Computed values

- monoclinic CsSrAsS₄ in P2₁/m, monoclinic: r2SCAN+rVV10 shifted to the HSE06 gap refractive index at 589 nm (at 47° from c) 2.10, refractive index at 589 nm (along b) 2.16, refractive index at 589 nm (at 28° from a) 2.17
- trigonal Rb₃TmNb₂O₈ in P3̄m1, trigonal: r2SCAN shifted to the HSE06 gap refractive index at 589 nm (across c) 1.79, refractive index at 589 nm (along c) 1.85
- Li3CoFeO5 in C2/m: r2SCAN+U shifted to the HSE06 gap refractive index at 589 nm (at 33° from c) 2.08, refractive index at 589 nm (nearly perpendicular to the ac plane) 2.80, refractive index at 589 nm (at 16° from a) 2.95
- monoclinic Ba₂GeTe₃ in C2/c, monoclinic: r2SCAN+rVV10 shifted to the HSE06 gap refractive index at 589 nm (along b) 2.93, refractive index at 589 nm (perpendicular to the bc plane) 3.21, refractive index at 589 nm (along c) 3.39
- CaAg4F6 in P1: r2SCAN shifted to the HSE06 gap refractive index at 589 nm (at 32° from c) 1.82, refractive index at 589 nm (at 39° from b) 1.83, refractive index at 589 nm (at 24° from a) 1.84
- orthorhombic BaCu₂SiS₄ in I222, orthorhombic: r2SCAN shifted to the HSE06 gap refractive index at 589 nm (along a) 2.47, refractive index at 589 nm (along b) 2.42, refractive index at 589 nm (along c) 2.47
- monoclinic KTlBeCl₄ in P2₁/m, monoclinic: r2SCAN shifted to the HSE06 gap with spin–orbit coupling refractive index at 589 nm (nearly perpendicular to the bc plane) 1.82, refractive index at 589 nm (along b) 1.84, refractive index at 589 nm (at 7° from c) 1.85
- monoclinic Li₅TiP₃ in C2/c, monoclinic: r2SCAN shifted to the HSE06 gap refractive index at 589 nm (at 3° from c) 3.57, refractive index at 589 nm (nearly perpendicular to the bc plane) 3.64, refractive index at 589 nm (along b) 3.72
- PuNb2O8 in C2/m: r2SCAN shifted to the HSE06 gap refractive index at 589 nm (along b) 2.16, refractive index at 589 nm (at 49° from a) 2.20, refractive index at 589 nm (at 36° from c) 2.39
- tetragonal Eu₂GdSbO₆ in I4/m, tetragonal: r2SCAN shifted to the HSE06 gap refractive index at 589 nm (across c) 2.07, refractive index at 589 nm (along c) 2.11
- monoclinic FePaOsO₆ in C2/c, monoclinic: r2SCAN+U shifted to the HSE06 gap refractive index at 589 nm (along c) 2.42, refractive index at 589 nm (along a) 2.75, refractive index at 589 nm (along b) 2.78
- trigonal Ca₃Mg₂Cu₂P₄ in P3̄m1, trigonal: r2SCAN shifted to the HSE06 gap refractive index at 589 nm (across c) 3.68, refractive index at 589 nm (along c) 3.30
- monoclinic RbKTiO₃ in P2₁/m, monoclinic: r2SCAN shifted to the HSE06 gap refractive index at 589 nm (at 21° from a) 1.78, refractive index at 589 nm (along b) 1.84, refractive index at 589 nm (at 42° from c) 1.85
- trigonal Cs₃PbHg₂Cl₉ in P3̄m1, trigonal: r2SCAN+rVV10 shifted to the HSE06 gap refractive index at 589 nm (across c) 2.15, refractive index at 589 nm (along c) 2.19
- monoclinic Tl₂TbBiS₄ in P2/m, monoclinic: r2SCAN+rVV10 shifted to the HSE06 gap refractive index at 589 nm (at 13° from a) 3.48, refractive index at 589 nm (along b) 3.59, refractive index at 589 nm (at 31° from c) 3.70
- Li5Mn5O12 in C2/m: r2SCAN+U shifted to the HSE06 gap refractive index at 589 nm (nearly perpendicular to the ab plane) 2.09, refractive index at 589 nm (along b) 2.49, refractive index at 589 nm (at 5° from a) 2.57